When Ag2CdSiS4 (Pna21) is calculated with r²SCAN, the density is 4.50 g/cm³, the energy above competing phases is -16 meV/atom and the cohesive energy is 3.49 eV/atom. When TaSr2KO5 (I4/mcm, tetragonal) is calculated with r²SCAN, the density is 5.29 g/cm³, the energy above competing phases is 153 meV/atom and the cohesive energy is 5.80 eV/atom. When In2HgGeAs4 (I-42m, tetragonal) is calculated with r2SCAN+rVV10, the density is 6.27 g/cm³, the energy above competing phases is 34 meV/atom, the cohesive energy is 2.96 eV/atom and the states at Fermi level is 0.00 per eV per atom. When Ag3HgI3 (C2/m) is calculated with r2SCAN+rVV10, the density is 6.15 g/cm³, the energy above competing phases is 79 meV/atom and the cohesive energy is 2.25 eV/atom. When β-AuSe is calculated with rev-vdW-DF2, the density is 9.83 g/cm³, the energy above competing phases is -29 meV/atom and the states at Fermi level is 0.12 per eV per atom. We ran r²SCAN on HgCuAgGeTe4 (I-4, tetragonal) and found that its density is 6.52 g/cm³, its energy above competing phases is 2 meV/atom and its cohesive energy is 2.66 eV/atom. When RbNbO3 (P4mm) is calculated with r²SCAN, the density is 4.63 g/cm³, the energy above competing phases is 20 meV/atom and the cohesive energy is 5.83 eV/atom. When Pd3Rb2S4 (Fmmm, orthorhombic) is calculated with r2SCAN+rVV10, the density is 4.73 g/cm³, the energy above competing phases is -47 meV/atom and the cohesive energy is 3.87 eV/atom. When LiCo2S4 (Fd-3m) is calculated with r²SCAN, the density is 3.84 g/cm³, the energy above competing phases is 71 meV/atom, the cohesive energy is 3.90 eV/atom and the states at Fermi level is 0.79 per eV per atom. When Sc3Hf2N4 (P-3m1) is calculated with rev-vdW-DF2, the density is 7.86 g/cm³, the energy above competing phases is 59 meV/atom and the states at Fermi level is 0.48 per eV per atom. When TbVO3 (Pnma) is calculated with r2SCAN+U, the density is 7.55 g/cm³ and the energy above competing phases is -66 meV/atom. We ran r²SCAN on ZnPd7P2 (I4/mmm, tetragonal) and found that its density is 9.72 g/cm³, its energy above competing phases is 28 meV/atom, its cohesive energy is 4.19 eV/atom and its states at Fermi level is 0.36 per eV per atom. When ZrGe (P213, cubic) is calculated with r²SCAN, the density is 6.92 g/cm³, the energy above competing phases is 319 meV/atom, the cohesive energy is 5.34 eV/atom and the states at Fermi level is 0.76 per eV per atom. We ran r²SCAN on Rh3Ca2P (R-3m, rhombohedral) and found that its density is 6.96 g/cm³, its energy above competing phases is 15 meV/atom, its cohesive energy is 4.77 eV/atom and its states at Fermi level is 0.48 per eV per atom. In the lab, Ca3Ti2O7 (Cmc21) shows a density of 3.75 g/cm³ (annealed at 1200 C). When Ca3Ti2O7 (I4/mmm) is calculated with r²SCAN, the density is 3.79 g/cm³, the energy above competing phases is 47 meV/atom and the cohesive energy is 6.32 eV/atom. We ran r²SCAN on Pt3Pr7 (P63mc, hexagonal) and found that its density is 8.77 g/cm³, its energy above competing phases is -9 meV/atom and its states at Fermi level is 1.04 per eV per atom.